| formula | system | method | remark | mean F-Cu ICOHP for added fluorine bonded to 4 Cu [eV] | average covalent bond order ICOBI between F and Cu for newly added F bonded to 4 Cu |
|---|---|---|---|---|---|
| F-covered Cu(100) at a coverage of 11.8 F atoms/nm², starting from the clean surface | 1.01 nm² supercell | r²SCAN+rVV10 | a rebuilt layer, which a real surface needn't reach; from a provisional projection | -0.85 | 0.10 |